- BiPd5 (Cmme): r²SCAN magnetization M 0.00 μB/atom